Compound  Space group  Theory  States at the Fermi level per eV per atom of its element (Sc 3d)  States at the Fermi level per eV per atom of its element (Mn 3d)  States at the Fermi level per eV per atom of its element (Pd 4d)
ScMn2Pd9  P4/mmm  r2SCAN  0.33  0.20  0.69